Simulation summary

## MgLaNO (space group Pca21), (100) surface, 8.5 Å film
r2SCAN+D3(BJ)-ATM results
E_surf: 0.99 J/m2

## Ba6 N2 P1 (space group C2/m), (010)-oriented surface, 6.2 Å thick layer
SevenNet-l3i5 (machine-learned potential) results
E_surf: 0.19 J/m2

## Cr1 Hf1 N1 (space group P4/nmm), (100)-oriented surface, 9.3 Å thick layer
GGA-PBEsol results
remark: doubtful
E_surf: 3.17 J/m2

## Zr2AlSi2 (space group C2/c), (010) surface, 5.2 Å film
rMS-RPBEl results
remark: doubtful: it includes the strain energy of another functional's geometry
E_surf: 1.70 J/m2

## Be6 Ni1 Zn1 (space group R-3m), (11-20)-oriented surface, 5.5 Å thick layer
PET-OMat-S (machine-learned potential) results
E_surf: 1.54 J/m2

## Mg1 Pd4 Pt1 (space group Cmmm), (010)-oriented surface, 11.6 Å thick layer
HISS results
remark: doubtful: it includes the strain energy of another functional's geometry
E_surf: 1.45 J/m2

## ordered Mg0.2Hg0.6Zn0.2Te (space group R3m), (11-20)-oriented surface, 6.8 Å thick layer
MACE-MPA-0+D3(BJ) (machine-learned potential) results
E_surf: 0.32 J/m2

## Al6 Rh5 Ru1 (space group Immm), (001)-oriented surface, 6.3 Å thick layer
HSE06 hybrid DFT results
remark: doubtful: it includes the strain energy of another functional's geometry
E_surf: 2.29 J/m2

## Co5 Ge1 Mn6 (space group Cmmm), (010)-oriented surface, 18.1 Å thick layer
GGA-PBEsol results
E_surf: 2.78 J/m2

## IrRh4In5 (space group P4/mmm), (110) surface, 8.8 Å film
MACE-MPA-0 (machine-learned potential) results
E_surf: 1.09 J/m2

## Cu2 Ni1 Ru1 (space group R3m), (11-20)-oriented surface, 3.9 Å thick layer
HSE03 results
remark: doubtful: it includes the strain energy of another functional's geometry
E_surf: 1.64 J/m2

## YbAl3 (space group Pm-3m), (311) surface, 7.6 Å film
r2SCAN+D3(BJ)+SOC results
remark: doubtful: it includes the strain energy of another functional's geometry
E_surf: 1.66 J/m2